DFT results

[r²SCAN+rVV10] Ag3CsSe2 in C2/m, no. 12, Vac_Ag⁰ defect, at the Ag-rich extreme: defect formation enthalpy ΔH_f = 0.49 eV
[r²SCAN+U] Cr2O3 in R-3c, neutral O vacancy, O-rich: defect formation enthalpy ΔH_f = 5.69 eV
[r2SCAN] yttrium oxytungstate (Y2WO6) in P2/c, no. 13, Vac_W⁰ defect, at the W-rich extreme: defect formation enthalpy ΔH_f = 14.23 eV
[r²SCAN+rVV10] HfTeSe in P3m1, no. 156, Vac_Se⁰ defect, at the Se-rich extreme: defect formation enthalpy ΔH_f = 4.24 eV
[r2SCAN] Zn2IrLi in Fm-3m, no. 225, Vac_Li⁰ defect, at the Li-rich extreme: defect formation enthalpy ΔH_f = 1.33 eV
[r2SCAN] BiK3O3 in I-43m, no. 217, Vac_O⁰ defect, at the O-rich extreme: defect formation enthalpy ΔH_f = 3.74 eV
[r2SCAN] PdPr2BaO5 in P4/mbm, no. 127, Vac_O⁰ defect, at the O-rich extreme: defect formation enthalpy ΔH_f = 4.08 eV
[r2SCAN] ZnCd2S3 in Imm2, no. 44, Vac_Zn⁰ defect, at the Zn-rich extreme: defect formation enthalpy ΔH_f = 4.56 eV
[r2SCAN] Ca3LiSbO6 in R-3c, no. 167, Vac_O⁰ defect, at the O-rich extreme: defect formation enthalpy ΔH_f = 4.57 eV
[r²SCAN+rVV10] BiSbTe2 in P3m1, neutral Te vacancy, Te-rich: defect formation enthalpy ΔH_f = 1.53 eV
[r2SCAN] Ga3PtY in I4mm, no. 107, Vac_Y⁰ defect, at the Y-rich extreme: defect formation enthalpy ΔH_f = 3.97 eV
[r2SCAN] V5SiC2 in I4/mcm, no. 140, Va_C⁰ defect, at the C-rich extreme: defect formation enthalpy ΔH_f = 1.72 eV
[r2SCAN] AlOs3Si2 in P4/mmm, no. 123, Vac_Al⁰ defect, at the Al-rich extreme: defect formation enthalpy ΔH_f = 3.60 eV
[r²SCAN+rVV10] Hg2GeTe4 in I-42m, no. 121, Vac_Ge⁰ defect, at the Ge-rich extreme: defect formation enthalpy ΔH_f = 1.30 eV
[r²SCAN+rVV10] Sb2AsTe in R-3m, no. 166, Vac_Sb⁰ defect, at the Sb-rich extreme: defect formation enthalpy ΔH_f = -0.35 eV
[r²SCAN+rVV10] CdAl4Sb4S in R3m, neutral S vacancy, S-rich: defect formation enthalpy ΔH_f = 3.45 eV
[r2SCAN] WHfLi2O6 in Pc, no. 7, Vac_O⁰ defect, at the O-rich extreme: defect formation enthalpy ΔH_f = 4.05 eV
[r2SCAN] PtEr2S in Cmcm, no. 63, Vac_S⁰ defect, at the S-rich extreme: defect formation enthalpy ΔH_f = 4.97 eV
[r2SCAN] anti-bixbyite calcium nitride, Vac_N⁰ defect, at the N-rich extreme: defect formation enthalpy ΔH_f = 2.62 eV
[r2SCAN] ZrMgN2 in I4_1/amd, no. 141, Vac_Mg⁰ defect, at the Mg-rich extreme: defect formation enthalpy ΔH_f = 5.52 eV
[r²SCAN+rVV10] Ge2Te3 in P-31m, no. 162, Vac_Te⁰ defect, at the Te-rich extreme: defect formation enthalpy ΔH_f = 0.92 eV
[r2SCAN] zirconium sulfate (Zr(SO4)2) in Pnma, no. 62, Vac_Zr⁰ defect, at the Zr-rich extreme: defect formation enthalpy ΔH_f = 17.35 eV
[r2SCAN] HgAgS in C2/m, no. 12, Vac_Ag⁰ defect, at the Ag-rich extreme: defect formation enthalpy ΔH_f = 1.24 eV
[r2SCAN] Nb2HfUC4 in P2/m, no. 10, Vac_C⁰ defect, at the C-rich extreme: defect formation enthalpy ΔH_f = 1.48 eV
[r2SCAN] L12 PtNi3, Vac_Pt⁰ defect, at the Pt-rich extreme: defect formation enthalpy ΔH_f = 1.99 eV
[r²SCAN+rVV10] Ga2Co3Ge2 in R-3m, no. 166, Vac_Ga⁰ defect, at the Ga-rich extreme: defect formation enthalpy ΔH_f = 1.18 eV
[r²SCAN+rVV10] telluronevskite (Bi3TeSe2), Vac_Bi⁰ defect, at the Bi-rich extreme: defect formation enthalpy ΔH_f = 1.25 eV
[r²SCAN+rVV10] Ga2CuAsTe2 in I-4m2, no. 119, Vac_Cu⁰ defect, at the Cu-rich extreme: defect formation enthalpy ΔH_f = 0.05 eV
[r2SCAN] pyrochlore Y2Ti2O7 in Fd-3m, neutral O vacancy, O-rich: defect formation enthalpy ΔH_f = 5.53 eV
[r²SCAN+U] La2W19O57 in P-1, neutral O vacancy, O-rich: defect formation enthalpy ΔH_f = 4.21 eV
[r2SCAN] PdNdKO3 in C2/m, no. 12, Vac_O⁰ defect, at the O-rich extreme: defect formation enthalpy ΔH_f = 2.97 eV
[r2SCAN] Pt2Se3 in R-3m, neutral Se vacancy, Se-rich: defect formation enthalpy ΔH_f = 1.82 eV